hcp elemental tin in No. 194 was studied in PBE (remark: doubtful), where its Fermi-surface average of v_F equals 11.94 10⁵ m/s.
Pb₃Ga in No. 225 was studied in LAK (remark: doubtful), where its Fermi-surface average of v_F equals 9.806 10⁵ m/s.
Within PBEsol, NiCoO2 in R-3m (on the lattice of PtCoO2) is found to have a Fermi-surface average of v_F of 1.548 10⁵ m/s and a maximum local spin moment of 0.520 Bohr magnetons.
Within PBE, Co₂FeMn in No. 10 (+1% [100] uniaxial strain) is found to have a Fermi-surface average of v_F of 2.722 10⁵ m/s, a spin polarization ratio near the Fermi energy of -6.60 %, a maximum local spin moment of 2.658 Bohr magnetons, an E_strained − E_unstrained of 0.851 meV atom⁻¹ and a uniaxial tensile stress (negative in compression) of 2.453 GPa.